First-principles data

We ran SCAN+rVV10 on PdBi2 (Pa-3) and found that its energy of formation is -0.21 eV/atom.
We ran CAM-B3LYP on AgTlS2 (P-4m2) and found that its volume is 25.9 Å³/atom.
We ran HLE17 on Pb₅CdS₅Se (P3m1, No. 156) (under uniaxial strain of +2% in the [0001] direction, other dimensions fixed) and found that its calculated band gap is 1.45 eV.
When intermetallic ScTiFe₄ (F4̄3m, No. 216) is calculated with r2SCAN (remark: doubtful), the lattice constant a is 6.948 Å, the density is 6.261 g/cm³, the mean distance to the nearest neighbour is 2.597 Å and the mean distance from Fe to its 6 nearest neighbours is 2.457 Å.
We ran PET-OMat-S (machine-learned potential) on In2AlN2As (P3m1) and found that its bulk modulus is 87 GPa.
When potassium zinc aluminum oxide (KZn₂AlO₄) (I4̄2m, No. 121) is calculated with HSE06, the calculated band gap is 3.58 eV.
When ordered TaW₀.₅Mo₀.₅ (Fm3̄m, No. 225) is calculated with vdW-DF-cx, the lowest optical phonon at the zone centre (negative if imaginary) is 168.5 cm⁻¹.
We ran LDA (VWN) on intermetallic Mg₆IrRh₂Cu₃ (C2/m, No. 12) (at a pressure of 12 GPa) and found that its density of states within about 0.4 eV of the Fermi level is 0.315 states/eV per atom.
We ran PET-OMAD-S (machine-learned potential) on K4SeS3 (P3m1) and found that its energy of formation is -0.94 eV/atom.
When intermetallic LaZrCo₂ (P4/mmm, No. 123) is calculated with MACE-MPA-0 (machine-learned potential), the lowest optical phonon at the zone centre (negative if imaginary) is 45.45 cm⁻¹.
We ran WC on intermetallic MgHf₂Ti (P4/mmm, No. 123) and found that its density of states within about 0.2 eV of the Fermi level is 0.918 states/eV per atom and its mean Fermi velocity is 2.783 10⁵ m/s.
When AsSeBr (P6₃mc, No. 186) is calculated with rev-vdW-DF2, the energy of formation is -0.40 eV/atom.
When Al₅As₃Se₃ (Pmm2, No. 25) is calculated with PBEsol (remark: doubtful), the static permittivity is 10.3.
When scandium hafnium gallium carbide (Sc₂HfGaC) (P4/mmm, No. 123) is calculated with HSE06 (remark: without LO-TO splitting), the top optical phonon is 600 cm-1.
When yttrium lutetium tantalum oxide (YLu₂TaO₇) (Cmcm, No. 63) is calculated with HSE06, the calculated band gap is 5.10 eV.
When copper magnesium gallium sulfide (CuMg₂GaS₄) (I4̄, No. 82) is calculated with HSE06, the calculated smallest direct gap is 2.965 eV and the hole mass (harmonic mean over directions) is 0.823 m_e.
When hafnium ruthenium telluride (HfRuTe) (F4̄3m, No. 216) is calculated with WC (remark: without LO-TO splitting), the top optical phonon is 208 cm-1.
We ran r2SCAN on copper germanide (Cu₃Ge) (I4/mmm, No. 139) and found that its resistivity times mean free path, ρλ (in the basal plane) is 8.551 10⁻¹⁶ Ω m², its resistivity times mean free path, ρλ (along c) is 10.51 10⁻¹⁶ Ω m² and its energy relative to the Pm-3m structure is 0.90 meV/atom.
When MoRuNi2 (Pmm2) is calculated with HSE06, the density of states within about 0.2 eV of the Fermi level is 0.658 states/eV per atom and the mean Fermi velocity is 3.911 10⁵ m/s.
When magnesium cadmium zinc sulfide (Mg₂Cd₂ZnS₅) (I4̄m2, No. 119) is calculated with PET-MAD-S 1.6 (machine-learned potential), the lowest optical phonon at the zone centre (negative if imaginary) is 44.31 cm⁻¹, the mean lattice thermal conductivity at 300 K is 8.160 W/(m K), the lattice thermal conductivity across the c axis at 300 K is 9.725 W/(m K) and the mean lattice thermal conductivity at 300 K with a single isotope of each element is 8.431 W/(m K).
We ran r2SCAN on CsLaTeSe (R3m, No. 160) and found that its lowest optical phonon at the zone centre (negative if imaginary) is 49.63 cm⁻¹, its mean electronic relative permittivity is 5.159, its long-wavelength refractive index (mean over directions) is 2.271 and its birefringence (extraordinary less ordinary index) is -0.230.
When lithium silver chloride (Li₃AgCl₄) (R3m, No. 160) ((0001) plane strained biaxially by +2%, remaining dimensions unchanged) is calculated with HSE06, the calculated band gap is 4.20 eV.
When barium lead fluoride (BaPbF₆) (R3̄, No. 148) is calculated with r2SCAN, the mean electron mass is 0.80 m_e.
When LaLuO3 (P-6m2) is calculated with SOGGA (remark: without LO-TO splitting), the top optical phonon is 626 cm-1.